Compound	Space group	System	Theory	Remark	Result
wurtzite ZnO	P63mc	Mg on Zn's site next to interstitial Li, charge +1, atom: Mg with 4 O at 1.96 to 2.00 Å, part of the defect	HSE06 ΔSCF on r2SCAN geometries	such values missed their lab check, which had only other elements; the frozen core may make Mg's shifts 10 to 20% too large	Mg 2p BE shift referenced to the magnesium-on-zinc defect with charge 0 0.55 eV
rock-salt MgO	-	zinc at the magnesium position (Zn_Mg), charge 0, atom: Mg with 6 O at 2.10 Å, 3.0 Å from the defect	HSE06 ΔSCF on r2SCAN geometries	such values missed their lab check, which had only other elements; the frozen core may make Mg's shifts 10 to 20% too large	Mg 2p binding energy shift with respect to the pristine bulk 0.02 eV
indium gallium zinc oxide (InGaZnO4)	P2/m	magnesium–hafnium complex (Mg_Zn–Hf_In), Ga and Zn ordered in rows, charge +1, on the In site with 6 O at 2.17 to 2.23 Å, atom: Mg with 5 O at 1.96 to 2.14 Å, part of the defect	PBEsol ΔSCF on r2SCAN geometries	such values missed their lab check, which had only other elements; the frozen core may make Mg's shifts 10 to 20% too large	Mg 2p BE shift referenced to the magnesium-on-zinc defect with charge 0 0.37 eV
baddeleyite-type HfO2	-	silicon–magnesium complex (Si_Hf–Mg_Hf), charge -2, atom: Mg with 6 O at 1.98 to 2.19 Å, part of the defect	r2SCAN ΔSCF	such values missed their lab check, which had only other elements; the frozen core may make Mg's shifts 10 to 20% too large	Mg 2p BE shift referenced to the magnesium-on-hafnium defect with charge -2 -0.17 eV; initial-state Mg 2p binding-energy shift with respect to the Mg_Hf defect with charge -2 -0.14 eV; core-hole screening contribution to the Mg 2p binding-energy shift with respect to substitutional Mg_Hf with charge -2 -0.03 eV